Simulation summary

| Compound | Symmetry | System | Method | Tensile surface stress averaged over directions [N/m] |
|---|---|---|---|---|
| Rb2SnCl6 | Fm-3m | (111) surface, ending in RbCl3 over Sn | r2SCAN+rVV10 | 0.1 |